Computed values

When LiCaP7 [P213, cubic] is calculated with r2SCANh, the computed least direct gap is 3.38 eV, the density is 2.03 g/cm³ and the energy above competing phases is 2 meV/atom.